DFT results

[HISS] monoclinic LaSeO3F [P21/m, monoclinic]: calculated band gap = 6.51 eV
[HSE06] tetragonal Hf3Se(1 0 0) slab [I-4, tetragonal], t_film = 10.8 Å: calculated band gap = 0.00 eV